Calculated properties

DFT (PBEsol) gives Bi4Se4IBr3 (Pm) (remark: doubtful: the cell and its end members may not have kept one structure) an energy of mixing ΔE_mix (reference states: BiSeI and BiSeBr, both in space group Pnma) of 2.628 meV/atom.
DFT (LDA) predicts that Bi2Se2IBr (Pmn2_1, No. 31) (remark: doubtful: it includes the strain energy of another functional's geometry) has an energy of mixing ΔE_mix (reference states: BiSeI and BiSeBr, both in space group Pnma) of 3.090 meV/atom.
DFT (PBEsol) predicts that Bi4Se4I3Br (Pm, No. 6) (remark: doubtful: the cell and its end members may not have kept one structure) has an energy of mixing ΔE_mix (reference states: BiSeI and BiSeBr, both in space group Pnma) of 2.274 meV/atom.